Computed values

Task: estimate the r2SCAN+D3(BJ) result for Ta<sub>2</sub>Nb<sub>3</sub>VC<sub>3</sub> in P3m1, No. 156.
Answer: cell volume per atom 13 Å³/atom

Q: What does DFT (LDA) give for InSnTe in R-3m, No. 166?
A: The cell volume per atom is 34 Å³/atom.

Task: estimate the DFT-HSE06 result for K2ZrH6 in P-62m.
Answer: cell volume per atom 13 Å³/atom

Task: estimate the PET-OMat-S (machine-learned potential) result for YCoRuP<sub>2</sub> in F222, No. 22.
Answer: cell volume per atom 15 Å³/atom